DFT results

At the HSE06 hybrid DFT level, a Sr atom occupying a Zr lattice site complexed with a Ge atom occupying a Zr lattice site in monoclinic ZrO₂ (charge -1, spin 1/2, about C1 symmetry, nucleus: Zr with 7 O at 2.00 to 2.36 Å, 2.15 Å from the atom with the most spin) (remark: this charge is never the stable one) shows a quadrupole coupling eQVzz/h of ⁹¹Zr of -43.6 MHz, a field-gradient asymmetry η of 0.77, a net spin on the atom (in its Voronoi cell) of -0.017 electrons, a net s spin on the atom (in its PAW sphere) of -0.003 electrons, a net p spin on the atom (in its PAW sphere) of -0.001 electrons and a net d spin on the atom (in its PAW sphere) of -0.013 electrons.